Computed values

When an isolated neutral Ne–La atom pair (lowest electronic state found) is calculated with scalar-relativistic r2SCAN, the highest occupied orbital energy (3 Å apart) is -2.85 eV. When an isolated neutral Be–Rb atom pair (lowest electronic state found) is calculated with scalar-relativistic r2SCAN, the highest occupied orbital energy (1.4 Å apart) is -2.87 eV, the highest occupied orbital energy (1.5 Å apart) is -2.87 eV, the highest occupied orbital energy (1.6 Å apart) is -2.85 eV, the highest occupied orbital energy (1.8 Å apart) is -2.76 eV, the highest occupied orbital energy (2 Å apart) is -2.62 eV and the highest occupied orbital energy (2.2 Å apart) is -2.32 eV. When an isolated neutral Fe–Pb atom pair (lowest electronic state found) is calculated with scalar-relativistic r2SCAN, the highest occupied orbital energy (1.4 Å apart) is -4.16 eV, the highest occupied orbital energy (1.5 Å apart) is -4.37 eV, the highest occupied orbital energy (1.6 Å apart) is -4.41 eV, the highest occupied orbital energy (1.8 Å apart) is -4.49 eV, the highest occupied orbital energy (2 Å apart) is -4.54 eV and the highest occupied orbital energy (2.2 Å apart) is -4.42 eV. When an isolated neutral Lu–Pt atom pair (lowest electronic state found) is calculated with scalar-relativistic r2SCAN, the highest occupied orbital energy (1.6 Å apart) is -3.40 eV, the highest occupied orbital energy (1.8 Å apart) is -3.54 eV and the highest occupied orbital energy (2 Å apart) is -3.75 eV.